When an O atom (bonded to 2 In and 2 Zn; 3.82 Å from the defect) at an O vacancy holding two H (charge +2; as one H on metal and a hydroxyl; the missing O was bonded to 1 In, 1 Ga and 1 Zn; nearest metals Ga at 1.8 Å, In at 2.1 Å, Zn at 2.6 Å, Ga at 3.1 Å and Zn at 3.8 Å) in amorphous InGaZnO4 of low density (4.75 g/cm³) is calculated with LAK on r²SCAN geometries (remark: such values missed their lab check; a learned potential made the glass), the ¹⁷O quadrupole coupling constant (C_Q) is -3.55 MHz.